Computed values

formula	system	theory	remark	result
bare RuAl(110)	reacted WOCl4 (split into Cl3OW (on Al and Ru) and Cl (on Al and Ru)), coverage 1.00 per nm²	r2SCAN on r2SCAN+rVV10 geometries	other products may be lower	work function with the adsorbate present 5.07 eV
cubic GaAs	Taᵢ defect	DD-RSH-CAM	-	nearest-neighbor Ta-Ga distance (charge state +2) 2.67 Å; nearest-neighbor Ta-Ga distance (charge state +1) 2.54 Å; nearest-neighbor Ta-Ga distance (charge state 0) 2.53 Å
rock salt MgO	Hᵢ defect, charge +1, C3v symmetry, local vibrational mode: the 2nd highest of 2, a bend or wag of H across its bond to O, 2-fold degenerate	PBEsol at r2SCAN's lattice	-	vibrational frequency in the harmonic approximation 1137 cm-1
amorphous InGaZnO4 (cooled at 270 K/ps)	O atom (bonded to 1 In and 3 Zn; 3.35 Å from the defect) at interstitial H (charge -1; as H on metal; nearest metals In at 1.9 Å, In at 1.9 Å, Zn at 2.9 Å, Ga at 3.1 Å and Zn at 3.7 Å)	HSE06 on r2SCAN geometries	such values missed their lab check; a learned potential made the glass; usually not the lowest form at this charge	¹⁷O C_Q 2.38 MHz